Simulation summary

When Ag₂HgSiSe₄ (#121) is calculated with MPB, on r2SCAN+rVV10 with the gap of HSE06, the min. pitch of two adjacent waveguides operating at 1550 nm is 1232 nm.
When scheelite-type NaCeMo₂O₈ (#82) is calculated with HSE06, on the structure from r2SCAN+U, of the electrons alone, at long wavelengths, the refractive index anisotropy (Δn) is 0.014 and the RI is 1.937.
We ran r2SCAN+rVV10 on stannite-type Cu₂HgGeTe₄ and found that its mean free path above which phonons carry half of the heat at 300 K (Boltzmann transport, r²SCAN) is 80.8 nm and its four-phonon contribution to the total scattering rate of heat-carrying phonons at 300 K (dispersion-corrected r2SCAN) is 22.9 %.
We ran r2SCAN+rVV10 on RbAuTe (#194) and found that its density ρ is 6.89 g/cm³, its decomposition energy ΔEd (compound minus competing phases) is -51 meV per atom, its cohesive energy of the solid is 3.10 eV per atom and its electronic density of states at the Fermi level N(EF) is 0.02 per eV per atom.
When LiMnVF₆ (#150) is calculated with r2SCAN+U, with PBEsol+U's ε∞, the frequency of the highest optical mode at the Γ point (LO–TO splitting included) is 613 cm^-1.
We ran Slack's formula on r2SCAN's elastic constants on KLuZnTe₃ (#63) and found that its κL (Slack, 300 K) is 0.4 W/m·K.
We ran hybrid DFT (HSE06) on inverse spinel Zn₂SnO₄ (#74) and found that its HSE06 BTE lattice thermal conductivity κL in the best-conducting direction at 300 K is 14.26 W/m·K.
We ran HSE06, of the electrons alone, at long wavelengths on La₂ZrO₅ (#62) and found that its refractive index anisotropy (Δn) is 0.018 and its RI is 1.939.
We ran DFT (r2SCAN) on Y₆MnTe₂ (#189) and found that its largest local moment is 3.65 μ_B, its magnetization is 0.03 T, its unsigned degree of spin polarisation at EF is 19 % and its E(lowest non-FM order) − E(FM) is 39 meV per magnetic atom.
When Y₂SiTe (#166) (temperature: 300, mass of: Te, mass: 32.0) is calculated with Boltzmann equation in r2SCAN, with Te's mass set to 32, the average frequency-normalised phonon broadening at 300 K from Boltzmann transport in r2SCAN with a modified mass for one element is 0.57 %, the coherence fraction κC/(κP + κC) at 300 K from r2SCAN BTE calculations with one element's mass modified is 0.44 %, the relative weight of four-phonon processes in the scattering of heat-conducting phonons at 300 K after changing the mass of one atomic species (r2SCAN Boltzmann transport) is 8.7 % and the Λ50 at 300 K (phonon BTE, r2SCAN, mass of one element changed) is 52.6 nm.
When HgTl2O (R3m) is calculated with hybrid DFT (HSE06), the computed minimum direct band gap is 1.24 eV.
We ran hybrid DFT (HSE06) on Ga₂BiSb (#122) and found that its computed VBM–CBM gap is 0.00 eV.